Computed values

- tetragonal Ca5AuZn4 [P4/mmm, No. 123]: GGA-PBEsol enthalpy of formation -0.3 eV/atom
- AsNbO4 [P-1]: MS-B86bl (remark: doubtful: it includes the strain energy of another functional's geometry) enthalpy of formation -1.9 eV/atom
- tetragonal Ti3NbFe2 [P4/mmm, No. 123]: r²SCAN enthalpy of formation -0.1 eV/atom
- Mg4Au2Sn [R-3m]: MS-PBEl enthalpy of formation -0.4 eV/atom
- tetragonal MnCu3In4 [I4/mmm, No. 139]: SevenNet-0 (machine-learned potential) enthalpy of formation 0.1 eV/atom
- HfCoNiGa [F-43m]: GGA-PBEsol enthalpy of formation -0.5 eV/atom
- hexagonal ordered Fe3Al0.5Ga0.5Si2 [P6/mmm, No. 191]: LDA enthalpy of formation -0.4 eV/atom
- orthorhombic Pd3Ag4 [Immm, No. 71]: PET-OMat-S (machine-learned potential) enthalpy of formation -0.1 eV/atom
- monoclinic ordered CsFeI2.5Br0.5 [Cm, No. 8]: SevenNet-l3i5 (machine-learned potential) enthalpy of formation -0.9 eV/atom
- tetragonal MnAl [I4_1/amd, No. 141]: r²SCAN (remark: doubtful: it includes the strain energy of another functional's geometry) enthalpy of formation -0.3 eV/atom; vs lab value: MnAl (phase not stated): formation enthalpy -43.4 kJ/mol
- orthorhombic K2TiF5 [Immm, No. 71]: HSE enthalpy of formation -3.3 eV/atom
- hexagonal LaAg3Zn2 [P6_3/mmc, No. 194]: PET-OMAD-S (machine-learned potential) enthalpy of formation -0.2 eV/atom